| Formula | Symmetry | System | Theory | Remark | Result |
|---|---|---|---|---|---|
| amorphous In-Zn oxide (In:Zn = 1:1) | - | O atom (bonded to 1 In and 3 Zn; 3.56 Å from the defect) at interstitial H (charge -1; as H on metal; nearest metals Zn at 1.6 Å, In at 1.9 Å, Zn at 2.4 Å, Zn at 2.7 Å and In at 2.8 Å) | HSE06 on r2SCAN geometries | such values missed their lab check; a learned potential made the glass; usually not the lowest form at this charge | C_Q(¹⁷O) 3.48 MHz |
| amorphous oxide with a metal composition of In:Ga:Zn = 1:1:2 | - | Ga atom (neighbours O at 1.82, 1.83 and 1.84 Å; nearest metal Zn at 2.82 Å; 1.81 Å from the defect) with the most spin in its sphere at an O vacancy holding one H (charge 0; as H on metal; the missing O was bonded to 1 Ga and 3 Zn; nearest metals Zn at 1.8 Å, Ga at 1.8 Å, Zn at 2.9 Å, Zn at 3.4 Å and Zn at 3.4 Å) | LAK on r2SCAN geometries | a learned potential made the glass; this form is never the stable one in HSE06 | atomic s spin population ρ<sub>s</sub> in the PAW sphere 0.049 electrons; p-electron spin moment of the atom within its PAW sphere 0.077 electrons; l = 2 spin population in the atom's PAW augmentation sphere 0.014 electrons |
| clean (111) facet of Cu | - | reaction C6H9* + H2O → hexyne + OH* at a full inhibitor layer of 3-hexyne (bound by hexyne → C6H9* + ½ H2; 2.7 per nm²), 1.48 nm² cell | rev-vdW-DF2//r2SCAN+rVV10 | r2SCAN+rVV10 missed its lab check on layers' densities and losses; a higher saddle may lie on the way | ΔE‡ (from the adsorbed state) 0.62 eV; apparent barrier (transition state vs. separated reactants) 0.33 eV |
| amorphous Si3N4 with 4.3 NH2 and 4.3 NH per nm² | - | bis(cyclopentadienyl)ruthenium adsorbed on a full inhibitor layer of acetylacetone (enol) (bound by Hacac + NH2* → C5H7O2* + NH3; 3.4 per nm²), 1.16 nm² cell | r2SCAN+rVV10 | not checked against measurements; one patch of a glass that a learned potential made; the slab has a lower form | adsorption energy of the intact molecule, negative when bound -0.64 eV |
| surface reaction CH<sub>2</sub>CH* + O* ⟶ CH<sub>2</sub>C* + OH* on the Rh(111) slab | - | - | rev-vdW-DF2 | this method missed its lab check | activation energy relative to the separately adsorbed reactants 1.12 eV |
| ditantalum nitride | P-3m1 | randomly placed Si atoms on Ta sites, 12.1 per 100 lattice sites, or 18% of the Ta sites, atoms at rest, averaged over directions | PBEsol + Kubo-Greenwood | not checked against measurements; the lattice partly rebuilt itself on relaxing; a cell changed shape, which a film might not allow | ρ<sub>res</sub> 120 uOhm cm; ρ<sub>res</sub>/c (c = defect concentration) 9.9 μΩ cm per % of sites |
| the gas-phase dissociation WSCl3 → WCl3 + S | - | - | B2GP-PLYP-D3(BJ)//ωB97X-D3(BJ) | not checked against measurements | ΔE<sub>diss</sub>(0 K) 5.26 eV |
| otherwise H-covered diamond(111) | - | reaction H(g) + CH3* → CH2* + H2(g) (abstraction by a radical) at a surface C atom, a neighbouring C bears H, 0.88 nm² cell | HSE06-D3(BJ)//r2SCAN+rVV10 with a ωB97M-V cluster correction | not checked against measurements | ΔE<sub>ads</sub> before reaction (negative if bound) 0.00 eV; E<sub>rxn</sub> (separated products vs. separated reactants) -0.15 eV; product-complex energy relative to the separated reactants (products adsorbed, not yet desorbed) -0.20 eV; desorption energy of the gas-phase product 0.05 eV |
| unimolecular decomposition of BiOF(g) to BiO(g) and F(g) | - | - | CCSD(T)//ωB97X-D3(BJ) | not checked against measurements | ΔE<sub>diss</sub>(0 K) 3.94 eV |
| nitrogen vacancy near the Si<sub>4</sub>O<sub>5</sub>N<sub>2</sub>/Si(001) interface | - | 1.0 Å into the amorphous Si4O5N2 from interface 2, at a site bonded to 3 Si | HISS | one site in one model; shallow levels aren't counted; the defect moves or rebonds away from this site | energetically favored charge state with E<sub>F</sub> at the VBM of silicon 1 e; equilibrium charge state at E<sub>F</sub> = E<sub>C</sub> in Si 0.00 e |
| (111)-oriented CoSi<sub>2</sub> with a bare surface ending in the atomic planes Si, Co, Si | - | C atom (in C2H5Zn; bonded to 2 H, C and Zn) of reacted ZnEt2 (split into C2H5Zn (on Co and Si) and C2H5 (on Si)), coverage 0.91 per nm² | RPBE ΔSCF on r2SCAN+rVV10 geometries | its lab check passed, but had no case like this; other products may be lower | C 1s core-electron binding energy (CEBE) from E<sub>F</sub> on a scale anchored to one measured line 282.68 eV |
| amorphous oxide with a metal composition of In:Ga:Zn = 5:1:3 | - | O atom (bonded to 3 In; 2.90 Å from the defect) at interstitial H (charge +1; as a hydroxyl; nearest metals Zn at 2.4 Å, In at 2.7 Å, In at 2.9 Å, In at 2.9 Å and In at 2.9 Å) | r2SCAN meta-GGA | not checked against measurements; a learned potential made the glass; includes a lasting rearrangement of the glass; without the cell's charged background, about 0.2 eV higher per unit of positive charge; with the core hole its sign may differ | initial-state O 1s binding energy relative to the average for oxygen in the defect-free film -0.11 eV; ΔE<sub>B</sub>(O 1s, initial state) with respect to the same site in the defect-free cell 0.41 eV |
| substitutional defect Cr_Hf in an unsupported 1T-HfSe<sub>2</sub> sheet one monolayer thick | - | - | dielectric-dependent range-separated hybrid r2SCAN | a shallow level, mostly set by the cell's size; depends on the cell's size; such values missed their lab check | acceptor level (0/1-) above E<sub>v</sub> 0.54 eV; acceptor level (0/1-) below E<sub>c</sub> 1.51 eV; Fermi-level position of the 0/-1 charge-state transition, with the vacuum level as zero -5.95 eV |
| gaseous GaF2(NMe2) | - | - | r2SCAN+rVV10 | - | dimerisation energy per dimer, negative if bound -2.74 eV |
| amorphous InGaZnO<sub>4</sub> (a-InGaZnO<sub>4</sub>) | - | Zn atom (bonded to 5 O; 3.73 Å from the defect) at an O vacancy holding two H (charge +2; as one H on metal and a hydroxyl; the missing O was bonded to 2 Ga and 1 Zn; nearest metals Ga at 1.8 Å, Ga at 1.9 Å, Zn at 2.5 Å, Zn at 3.9 Å and Ga at 3.9 Å) | r2SCAN meta-GGA | such values missed their lab check; a learned potential made the glass; the sign means little, as η is near 1 | ⁶⁷Zn quadrupolar coupling constant C_Q -28.3 MHz; EFG asymmetry parameter η 0.99 |
| gaseous MoCp2Me2⁺ | - | doublet, cation of: bis(cyclopentadienyl)dimethylmolybdenum | ωB97X-D3(BJ) | - | Hirshfeld N<sub>α</sub> − N<sub>β</sub> for each methyl ligand 0.03 |
| rutile cell of 16 TiO<sub>2</sub> formula units with 2 Ti replaced with Al and 1 O atom removed | - | lowest arrangement found, (110) film at 0% biaxial strain, space group Fmm2, the ideal rutile cell's axes a ≤ b, single domain at 0 K and fixed strain | DFT-LDA | the same calculation in r2SCAN+rVV10 missed its lab check; functionals disagree on whether it's polar; for one orientation of the dopants; the cell is polar, so this may be a frozen ferroelectric's response; r2SCAN+rVV10 missed a lab check of how strain shifts anatase's soft mode; undoped rutile TiO2 comes out much too soft | out-of-plane induced polarization at 1 MV/cm (softer sense) 8.02 μC/cm²; energy stored per unit volume at a through-thickness field of 1 MV/cm of the softer polarity 3.75 J/cm³ |
| CF<sub>2</sub> at the clean hexagonal La<sub>2</sub>O<sub>3</sub>(0001) surface | - | coverage 0.83 per nm², intact | r2SCAN+rVV10 | at best metastable, as a reacted form is lower in r2SCAN+rVV10 | closest bonding distance of adsorbate F to surface La 2.69 Å; closest bonding distance of adsorbate C to surface La 2.63 Å; closest bonding distance of adsorbate C to surface O 1.36 Å; largest change in C-F bond length on adsorption 0.160 Å |
| non-crystalline In-Ga oxide of metal composition In:Ga = 2:1 | - | O atom (bonded to 3 In and 1 Ga; to 3 In without the defect; 2.58 Å from the defect) at interstitial H (charge -1; as H on metal; nearest metals In at 1.8 Å, In at 2.2 Å, Ga at 2.3 Å, In at 2.6 Å and Ga at 3.5 Å) | r2SCAN meta-GGA | such values missed their lab check; a learned potential made the glass; usually not the lowest form at this charge | C_Q(¹⁷O) 3.00 MHz; EFG asymmetry parameter η 0.31 |
| hydroxylated α-Al<sub>2</sub>O<sub>3</sub>(0001) surface with 15.3 bridging OH groups per nm² | - | band of the antisymmetric Si-C stretch of CH3 bonded to Si (mixed with the rock of CH3 bonded to Si; 2 modes per cell) at the reacting site after the step O-H* + SiMe3Cl → O-SiMe3* + HCl, 1.4 nm² cell | r2SCAN+rVV10 | such values missed their lab check in r2SCAN+rVV10; the product may have lower forms | ν̃_harm of the band's lowest-wavenumber component 660 1/cm; harmonic wavenumber of the highest mode in the band 672 1/cm |
| adlayer of Cp on Si-terminated PtSi(011) (axes b < a < c) | - | 1.58 nm² cell | r2SCAN+rVV10//rev-vdW-DF2 | not checked against measurements | average formation energy per adsorbate at a coverage of 0.6 nm⁻², relative to gas-phase CH<sub>4</sub> and H<sub>2</sub> 5.26 eV; average formation energy per adsorbate at a coverage of 1.3 nm⁻², relative to gas-phase CH<sub>4</sub> and H<sub>2</sub> 5.24 eV; average formation energy per adsorbate at a coverage of 1.9 nm⁻², relative to gas-phase CH<sub>4</sub> and H<sub>2</sub> 5.28 eV; average formation energy per adsorbate at a coverage of 2.5 nm⁻², relative to gas-phase CH<sub>4</sub> and H<sub>2</sub> 5.30 eV; average formation energy per adsorbate at a coverage of 3.2 nm⁻², relative to gas-phase CH<sub>4</sub> and H<sub>2</sub> 5.46 eV; average formation energy per adsorbate at a coverage of 3.8 nm⁻², relative to gas-phase CH<sub>4</sub> and H<sub>2</sub> 5.55 eV |
| Al(CH<sub>3</sub>)<sub>2</sub>Cl<sub>2</sub>* dissociation to Al(CH<sub>3</sub>)<sub>2</sub>Cl* + Cl* on the RhAl(110) surface exposing both Al and Rh | - | - | r2SCAN+rVV10//rev-vdW-DF2 | this method puts whole depositions too far uphill | surface reaction energy ΔE, each adsorbate in its own cell -0.53 eV |
| gas-phase reaction Zn(vinyl)2 → ZnH(vinyl) + C2H2 | - | - | ωB97M-V//PBE0-D3(BJ) | not checked against measurements | ΔH‡_298K for a single step 234.0 kJ/mol; single-step barrier height in Gibbs free energy at 298 K and 1 bar 236 kJ/mol; single-step barrier height in Gibbs free energy at 500 K and 1 bar 237 kJ/mol; single-step barrier height in Gibbs free energy at 700 K and 1 bar 237 kJ/mol |
| ferroelectric lithium niobate | R3c | interstitial titanium atom, with the pure elements as reservoirs | HSE06 hybrid DFT | a lower state may be missing; a hybrid suits this metal reservoir poorly; not checked against measurements | defect formation energy of the +2 charge state for E<sub>F</sub> at the valence band edge -9.12 eV |